transition-state theory on ωB97M-V//r2SCAN+rVV10 gives H2 adsorbed on amorphous HfO2 (6.7 OH per nm²) that has undergone O-H* + MoO2Br2 → O-MoO2Br* + HBr (lateral cell area: 1.19 nm²) (remark: not checked against measurements; one patch of a glass that a learned potential made) an Arrhenius parameter Ea of molecular desorption at 250 °C of 0.06 eV, a decadic logarithm of the molecular desorption rate constant in s⁻¹ at 150 °C of 12.3, a decadic logarithm of the molecular desorption rate constant in s⁻¹ at 250 °C of 12.4, a decadic logarithm of the molecular desorption rate constant in s⁻¹ at 350 °C of 12.5 and a decadic logarithm of the molecular desorption rate constant in s⁻¹ at 450 °C of 12.6.
transition-state theory on r2SCAN+rVV10 predicts that the reaction RuO4 → RuO3* + O* at a full inhibitor layer of methanesulfonic acid (bound by MeSO3H → CH3SO3* + ½ H2; 5.6 per nm²), less one molecule per cell, on bare TiN(100) (1.78 nm² cell, gas at 10 Pa) (remark: not checked against measurements; a higher saddle may lie on the way; no saddle was found; the product can fall back, so it assumes a further step that takes 1 s; the products lie above the transition state; with estimated vibrations) has a log10 of the site-normalized net reaction rate in s⁻¹ at 150 °C, with competing channels neglected of -19.9, a log10 of the site-normalized net reaction rate in s⁻¹ at 250 °C, with competing channels neglected of -16.1 and a log10 of the site-normalized net reaction rate in s⁻¹ at 350 °C, with competing channels neglected of -13.5.
transition-state theory on rev-vdW-DF2//r2SCAN+rVV10 predicts that H2 adsorbed on a full inhibitor layer of diethyl sulfide (bound by Et2S → C2H5S* + C2H5*; 2.5 per nm²) on clean Ru(0001) (lateral cell area: 1.57 nm²) (remark: r2SCAN+rVV10 missed its lab check on layers' densities and losses; a bond of the adsorbed molecule is much longer than in the gas; the reference surface relaxed to a lower form) has an Arrhenius parameter Ea of molecular desorption at 250 °C of 0.35 eV, a decadic logarithm of the molecular desorption rate constant in s⁻¹ at 150 °C of 10.4, a decadic logarithm of the molecular desorption rate constant in s⁻¹ at 250 °C of 11.2, a decadic logarithm of the molecular desorption rate constant in s⁻¹ at 350 °C of 11.7 and a decadic logarithm of the molecular desorption rate constant in s⁻¹ at 450 °C of 12.1.
transition-state theory on ωB97M-V//r2SCAN+rVV10 predicts that tris(dimethylamino)silane adsorbed on a full inhibitor layer of (dimethylamino)trimethylsilane (bound by SiMe3(NMe2) + H* → SiC3H9* + C2H7N; 0.7 per nm²) on methylated amorphous SiO2 with 2.8 × 10¹⁴ Si-CH3/cm² and 1.4 × 10¹⁴ OH/cm² (SiOCH model) (lateral cell area: 1.45 nm²) (remark: not checked against measurements; one patch of a glass that a learned potential made; the slab may have a lower form; with estimated vibrations) has an Arrhenius parameter Ea of molecular desorption at 250 °C of 0.73 eV, a decadic logarithm of the molecular desorption rate constant in s⁻¹ at 150 °C of 9.7, a decadic logarithm of the molecular desorption rate constant in s⁻¹ at 250 °C of 11.3 and a decadic logarithm of the molecular desorption rate constant in s⁻¹ at 350 °C of 12.5.